Task: estimate the DFT (LDA) result for the (100) surface of SnSiO4 (space group P-421m) (4.4 Å thick film).
Answer: electron affinity 5.6 eV

Task: estimate the DFT-PBEsol result for a slab model of the (010) surface of Al3Cu2 (~9 Å thick ({331} of the parent cubic lattice)).
Answer: work function 4.2 eV

Task: estimate the EAM (force field) result for Ni5Fe3 (space group Amm2).
Answer: bulk modulus 139 GPa

Q: What does DFT-PBEsol give for the (010) surface of In4N3Cl3 (space group Cm) (7.6 Å thick film)?
A: The electron affinity is 5.3 eV.

Q: What does DFT (LDA) give for the (110) surface of zircon (ZrSiO4) (4.6 Å thick film)?
A: The ionization potential is 8.1 eV.

Task: estimate the DFT-PBEsol result for Si4Ge3C (space group P-43m).
Answer: bulk modulus 100 GPa

Task: estimate the MACE-MPA-0+D3(BJ) (machine-learned potential) result for neutral germanium on the silicon site in SnGeSi2O8 (space group Cmmm) (relative to the pure elements, supercell of 24 atoms).
Answer: defect formation energy 2.8 eV

Task: estimate the PET-OMAD-S (machine-learned potential) result for MgCd2SeTe2 (space group P3m1).
Answer: elastic constant C44 11.06 GPa and highest zone-centre vibration of the computed cell 284.1 cm⁻¹

Task: estimate the DFT-PBEsol result for the (010) surface of AlGa2Sb3 (space group Imm2) (19.5 Å thick film).
Answer: ionization potential 4.6 eV

Task: estimate the DFT (LDA) result for As2PN5 (space group Cm).
Answer: calculated widest gap near the Fermi level 2.022 eV and calculated gap between filled and empty levels 2.022 eV

Task: estimate the HSE06+D3(BJ) result for the (11-20) surface of ZnMgO2 (space group P3m1) (8.2 Å thick film).
Answer: calculated band gap 3.7 eV
When Mg0.5Zn0.5O (alloy) is measured, the band gap is 4.5 eV (film).

Q: What does DFT-PBEsol give for the (110) surface of V3GeN (space group Cmcm) (8.6 Å thick film)?
A: The work function is 3.9 eV.

Task: estimate the PBE+D3(BJ) result for Ti2S3Se (space group Cm) (remark: doubtful).
Answer: density of states within about 0.2 eV of the Fermi level 0.305 states/eV per atom

Q: What does vdW-DF2 give for the (010) surface of ZnAs (space group Pbca) (3.7 Å film) (remark: doubtful: it includes the strain energy of another functional's geometry)?
A: The surface energy is 0.4 J/m².

Q: What does PBE+D3(BJ) give for a free-standing 2D crystal of In2SeS (space group R3m) (2-layer stack) (remark: doubtful)?
A: The ionization potential is 6.0 eV.

Task: estimate the DFT-PBEsol result for zirconium on the hafnium site in TiHfSrPbO6 (space group Pmm2) (sublattice concentration 1/4) (remark: doubtful).
Answer: substitution energy 0.2 eV